Calculated properties

Compound	System	Method	Remark	Result
the third intermediate in the aqueous cleavage of the Si-O bond of Si(NH2)(OH)2-OSiH3 (a cluster model of silicon oxynitride) by HF	3 further explicit waters, etchant at 1 mol/L, associative path; at this point: adduct	ωB97M-V/SMD//B3LYP-D4	-	Si-O Wiberg bond order (bond to the leaving group) 0.36; intrinsic atomic orbital charge on the central Si 1.86 e; intrinsic atomic orbital charge on the leaving O -0.83 e; Si-F Wiberg bond order (new bond) 0.49
first transition state in the aqueous cleavage of the Si-O bond of SiF2-O in the ring SiF2O(SiH2O)2 (a cluster model of strained SiO2) by OH⁻	3 further explicit waters, etchant at 1 mol/L, associative path; at this point: Si-O forms and H transfer	ωB97M-V/SMD//B3LYP-D4	-	Si-O Wiberg bond order (bond to the leaving group) 0.76; intrinsic atomic orbital charge on the central Si 2.05 e; intrinsic atomic orbital charge on the leaving O -1.02 e; Si-O Wiberg bond order (forming bond) 0.05
first transition state for cleavage of the Si–O bond in the SiO2 cluster model SiF3-OSi(OH)2F by HF2⁻ in aqueous solution	3 further explicit waters, etchant at 1 mol/L, associative path; at this point: Si-F forms and H transfer	ωB97M-V/SMD//B3LYP-D4	-	Si-O Wiberg bond order (bond to the leaving group) 0.75; intrinsic atomic orbital charge on the central Si 2.10 e; intrinsic atomic orbital charge on the leaving O -1.02 e; Si-F Wiberg bond order (forming bond) 0.19
first activated complex in the rupture of the Si–O linkage of Si(OSiH3)F2-OSiH3 (cluster representing SiO2) by H2O with the participation of H2SO4 in the aqueous phase	3 further explicit waters, etchant at 1 mol/L, its parts already together, associative path; at this point: Si-O forms	ωB97M-V/SMD//B3LYP-D4	-	Si-O Wiberg bond order (bond to the leaving group) 0.75; intrinsic atomic orbital charge on the central Si 2.01 e; intrinsic atomic orbital charge on the leaving O -1.01 e; Si-O Wiberg bond order (forming bond) 0.21
third intermediate in the aqueous cleavage of the Si-O bond of SiF3-OGe(OH)3 (a cluster model of SiGe's oxide) by HF	3 further explicit waters, etchant at 1 mol/L, associative path; at this point: adduct	ωB97M-V/SMD//B3LYP-D4	-	Si-O Wiberg bond order (bond to the leaving group) 0.41; intrinsic atomic orbital charge on the central Si 2.00 e; intrinsic atomic orbital charge on the leaving O -0.80 e
second transition state in the aqueous cleavage of the Si-O bond of Si(OH)3-OAl(OH)2(H2O) (a cluster model of a silicate of Al) by water	3 further explicit waters, in pure water, associative path; at this point: 2 H transfers	ωB97M-V/SMD//B3LYP-D4	-	Si-O Wiberg bond order (bond to the leaving group) 0.40; intrinsic atomic orbital charge on the central Si 1.88 e; intrinsic atomic orbital charge on the leaving O -0.86 e
third transition state for cleavage of the Si–O bond in the SiO2 cluster model Si(OH)3-OSiH3 by H2F3⁻ in aqueous solution	3 further explicit waters, etchant at 1 mol/L, associative path; at this point: H transfer	ωB97M-V/SMD//B3LYP-D4	-	Si-O Wiberg bond order (bond to the leaving group) 0.39; intrinsic atomic orbital charge on the central Si 1.92 e; intrinsic atomic orbital charge on the leaving O -0.90 e
the fourth transition state in the aqueous cleavage of the Si-O bond of Si(OSiH3)2F-OSiH3 (a cluster model of SiO2) by water (helped by H3PO4)	3 further explicit waters, etchant at 1 mol/L, associative path; at this point: Si-O breaks	ωB97M-V/SMD//B3LYP-D4	-	Si-O Wiberg bond order (bond to the leaving group) 0.18; intrinsic atomic orbital charge on the central Si 1.96 e; intrinsic atomic orbital charge on the leaving O -0.87 e
third transition state for Si–O bond cleavage in Si(OH)2F-OSi(OH)3 (SiO2 cluster model) by H3PO4 in water	3 further explicit waters, etchant at 1 mol/L, associative path; at this point: Si-O breaks	ωB97M-V/SMD//B3LYP-D4	-	Si-O Wiberg bond order (bond to the leaving group) 0.19; intrinsic atomic orbital charge on the central Si 1.97 e; intrinsic atomic orbital charge on the leaving O -0.88 e
the fourth transition state in the aqueous cleavage of the Si-O bond of Si(OH)F2-OSi(OH)3 (a cluster model of SiO2) by HF2⁻ with NH4⁺	3 further explicit waters, etchant at 1 mol/L, its parts already together, associative path; at this point: Si-O breaks	ωB97M-V/SMD//B3LYP-D4	-	Si-O Wiberg bond order (bond to the leaving group) 0.14; intrinsic atomic orbital charge on the central Si 2.01 e; intrinsic atomic orbital charge on the leaving O -0.89 e
first transition state in the aqueous cleavage of the Si-O bond of Si(CH2NH2)(OH)2-OSiH3 (a cluster model of a low-k film or a silane's monolayer) by F⁻	3 further explicit waters, etchant at 1 mol/L, associative path; at this point: Si-F forms	ωB97M-V/SMD//B3LYP-D4	-	Si-O Wiberg bond order (bond to the leaving group) 0.62; intrinsic atomic orbital charge on the central Si 1.80 e; intrinsic atomic orbital charge on the leaving O -1.03 e; Si-F Wiberg bond order (forming bond) 0.22
the first intermediate in the aqueous cleavage of the Si-O bond of Si(OH)F2-OSiH3 (a cluster model of SiO2) by HF2⁻ with NH4⁺	3 further explicit waters, etchant at 1 mol/L, its parts already together, associative path; at this point: adduct	ωB97M-V/SMD//B3LYP-D4	-	Si-O Wiberg bond order (bond to the leaving group) 0.66; intrinsic atomic orbital charge on the central Si 2.00 e; intrinsic atomic orbital charge on the leaving O -1.02 e
first transition state in the aqueous cleavage of the Si-O bond of Si(OH)2(O⁻)-OSiH3 (a cluster model of SiO2 in an alkali) by OH⁻	3 further explicit waters, etchant at 1 mol/L, associative path; at this point: Si-O forms	ωB97M-V/SMD//B3LYP-D4	continuum solvation is poor at so high a charge	Si-O Wiberg bond order (bond to the leaving group) 0.57; intrinsic atomic orbital charge on the central Si 1.82 e; intrinsic atomic orbital charge on the leaving O -1.04 e; Si-O Wiberg bond order (forming bond) 0.25
fourth transition state in the aqueous cleavage of the Si-O bond of SiF3-OGe(OH)3 (a cluster model of SiGe's oxide) by OH⁻	3 further explicit waters, etchant at 1 mol/L, associative path; at this point: Si-O breaks	ωB97M-V/SMD//B3LYP-D4	the vibrations don't confirm a saddle	Si-O Wiberg bond order (bond to the leaving group) 0.26; intrinsic atomic orbital charge on the central Si 1.94 e; intrinsic atomic orbital charge on the leaving O -0.81 e
intermediate in the aqueous cleavage of the Si-O bond of Si(OH)2-O in the ring Si(OH)2O(Si(OH)2O)2 (a cluster model of strained SiO2) by HF2⁻	3 further explicit waters, etchant at 1 mol/L, associative path; at this point: adduct	ωB97M-V/SMD//B3LYP-D4	-	Si-O Wiberg bond order (bond to the leaving group) 0.52; intrinsic atomic orbital charge on the central Si 1.91 e; intrinsic atomic orbital charge on the leaving O -1.02 e; Si-F Wiberg bond order (new bond) 0.48
first intermediate in the aqueous cleavage of the Si-O bond of SiF3-OSi(OH)F2 (a cluster model of SiO2) by F⁻	3 further explicit waters, etchant at 1 mol/L, associative path; at this point: adduct	ωB97M-V/SMD//B3LYP-D4	-	Si-O Wiberg bond order (bond to the leaving group) 0.64; intrinsic atomic orbital charge on the central Si 2.01 e; intrinsic atomic orbital charge on the leaving O -1.03 e
second activated complex formed as HF acts with H3O⁺ to break the Si–O bond of SiF3-OSi(OSiH3)3 (a cluster mimicking SiO2) in aqueous solution	3 further explicit waters, etchant at 1 mol/L, its parts already together, associative path; at this point: Si-O forms	ωB97M-V/SMD//B3LYP-D4	-	Si-O Wiberg bond order (bond to the leaving group) 0.58; intrinsic atomic orbital charge on the central Si 2.04 e; intrinsic atomic orbital charge on the leaving O -0.97 e; Si-O Wiberg bond order (forming bond) 0.06
first intermediate in the aqueous cleavage of the Si-O bond of Si(OSi(OH)3)2(OH)-OSi(OH)3 (a cluster model of SiO2) by acid hydrolysis with H3O⁺	3 further explicit waters, etchant at 1 mol/L, associative path; at this point: adduct	ωB97M-V/SMD//B3LYP-D4	-	Si-O Wiberg bond order (bond to the leaving group) 0.54; intrinsic atomic orbital charge on the central Si 1.90 e; intrinsic atomic orbital charge on the leaving O -1.00 e
the second intermediate in the aqueous cleavage of the Si-O bond of SiF3-OSi(OH)F2 (a cluster model of SiO2) by F⁻	3 further explicit waters, etchant at 1 mol/L, associative path; at this point: adduct	ωB97M-V/SMD//B3LYP-D4	-	Si-O Wiberg bond order (bond to the leaving group) 0.52; intrinsic atomic orbital charge on the central Si 1.96 e; intrinsic atomic orbital charge on the leaving O -1.04 e
intermediate in the aqueous cleavage of the Si-O bond of Si(OH)3-OSO2OH (a cluster model of SiO2 in sulfuric acid) by acid hydrolysis with H3O⁺	3 further explicit waters, etchant at 1 mol/L, associative path; at this point: adduct	ωB97M-V/SMD//B3LYP-D4	-	Si-O Wiberg bond order (bond to the leaving group) 0.56; intrinsic atomic orbital charge on the central Si 1.91 e; intrinsic atomic orbital charge on the leaving O -0.95 e
first intermediate in the aqueous cleavage of the Si-O bond of SiF3-OSi(CH3)3 (a cluster model of a silylated oxide or low-k film) by acid hydrolysis with H3O⁺	3 further explicit waters, etchant at 1 mol/L, associative path; at this point: adduct	ωB97M-V/SMD//B3LYP-D4	-	Si-O Wiberg bond order (bond to the leaving group) 0.72; intrinsic atomic orbital charge on the central Si 2.04 e; intrinsic atomic orbital charge on the leaving O -1.00 e
water-solvated Si(OSiH3)2(SiH3)-OSiH3	before the bond indicated by the dash is attacked	ωB97M-V/SMD//B3LYP-D4	-	Si-O Wiberg bond order (bond to the leaving group) 0.73; intrinsic atomic orbital charge on the central Si 1.52 e; intrinsic atomic orbital charge on the leaving O -1.01 e; HOMO energy -10.285 eV; LUMO energy (may be a diffuse state) 0.799 eV
the fifth transition state in the aqueous cleavage of the Si-O bond of Si(OH)3-OGa(OH)2(H2O) (a cluster model of a silicate of Ga) by HF with H3O⁺	3 further explicit waters, etchant at 1 mol/L, its parts already together, associative path; at this point: Si-O breaks	ωB97M-V/SMD//B3LYP-D4	-	Si-O Wiberg bond order (bond to the leaving group) 0.20; intrinsic atomic orbital charge on the central Si 1.96 e; intrinsic atomic orbital charge on the leaving O -0.85 e
third transition state in the aqueous cleavage of the Si-O bond of Si(NHSiH3)(OSiH3)(OH)-OSiH3 (a cluster model of silicon oxynitride) by acid hydrolysis with H3O⁺	3 further explicit waters, etchant at 1 mol/L, associative path; at this point: H transfer	ωB97M-V/SMD//B3LYP-D4	-	Si-O Wiberg bond order (bond to the leaving group) 0.46; intrinsic atomic orbital charge on the central Si 1.85 e; intrinsic atomic orbital charge on the leaving O -0.90 e
the second intermediate in the aqueous cleavage of the Si-O bond of Si(OH)2-O in the ring Si(OH)2O(SiH2O)2 (a cluster model of strained SiO2) by HF with H3O⁺	3 further explicit waters, etchant at 1 mol/L, its parts already together, associative path; at this point: adduct	ωB97M-V/SMD//B3LYP-D4	-	Si-O Wiberg bond order (bond to the leaving group) 0.30; intrinsic atomic orbital charge on the central Si 1.94 e; intrinsic atomic orbital charge on the leaving O -0.85 e; Si-F Wiberg bond order (new bond) 0.55
second activated complex formed when an aqueous OH⁻ ion cleaves the silicon–oxygen bond of the SiO2 model compound Si(OSiH3)(OH)F-OSiH3	3 further explicit waters, etchant at 1 mol/L, associative path; at this point: Si-O breaks	ωB97M-V/SMD//B3LYP-D4	-	Si-O Wiberg bond order (bond to the leaving group) 0.20; intrinsic atomic orbital charge on the central Si 1.94 e; intrinsic atomic orbital charge on the leaving O -1.03 e
fifth transition state in the aqueous cleavage of the Si-O bond of SiF3-OSi(OH)3 (a cluster model of SiO2) by H2PO4⁻	3 further explicit waters, etchant at 1 mol/L, associative path; at this point: Si-O breaks	ωB97M-V/SMD//B3LYP-D4	-	Si-O Wiberg bond order (bond to the leaving group) 0.14; intrinsic atomic orbital charge on the central Si 1.98 e; intrinsic atomic orbital charge on the leaving O -0.89 e
first transition state for cleavage of the Si–O bond in the SiO2 cluster model Si(OH)3-OSiH3 by OH⁻ in aqueous solution	1 further explicit water, etchant at 1 mol/L, associative path; at this point: Si-O forms and H transfer	ωB97M-V/SMD//B3LYP-D4	-	Si-O Wiberg bond order (bond to the leaving group) 0.63; intrinsic atomic orbital charge on the central Si 1.89 e; intrinsic atomic orbital charge on the leaving O -1.04 e; Si-O Wiberg bond order (forming bond) 0.22
initial intermediate in aqueous-phase Si–O bond breaking by H2SO4 in the Si(OH)3–OSi(OH)3 cluster model of SiO2	3 further explicit waters, etchant at 1 mol/L, its parts already together, associative path; at this point: adduct	ωB97M-V/SMD//B3LYP-D4	-	Si-O Wiberg bond order (bond to the leaving group) 0.69; intrinsic atomic orbital charge on the central Si 1.89 e; intrinsic atomic orbital charge on the leaving O -1.03 e
first activated complex in the rupture of the Si–O linkage of Si(OH)3-OSiH3 (cluster representing SiO2) by H2O with the participation of HF in the aqueous phase	3 further explicit waters, etchant at 1 mol/L, associative path; at this point: Si-O forms	ωB97M-V/SMD//B3LYP-D4	-	Si-O Wiberg bond order (bond to the leaving group) 0.66; intrinsic atomic orbital charge on the central Si 1.91 e; intrinsic atomic orbital charge on the leaving O -1.03 e; Si-O Wiberg bond order (forming bond) 0.22
second transition state in the aqueous cleavage of the Si-O bond of SiF3-OPO(OH)2 (a cluster model of phosphosilicate glass) by water (helped by H3PO4)	3 further explicit waters, etchant at 1 mol/L, associative path; at this point: H transfer	ωB97M-V/SMD//B3LYP-D4	-	Si-O Wiberg bond order (bond to the leaving group) 0.64; intrinsic atomic orbital charge on the central Si 2.04 e; intrinsic atomic orbital charge on the leaving O -0.98 e
fourth transition state in the aqueous cleavage of the Si-O bond of Si(OH)2-O in the ring Si(OH)2O(Si(OH)2O)3 (a cluster model of SiO2) by HF with H3O⁺	3 further explicit waters, etchant at 1 mol/L, its parts already together, associative path; at this point: Si-O breaks	ωB97M-V/SMD//B3LYP-D4	-	Si-O Wiberg bond order (bond to the leaving group) 0.23; intrinsic atomic orbital charge on the central Si 1.96 e; intrinsic atomic orbital charge on the leaving O -0.86 e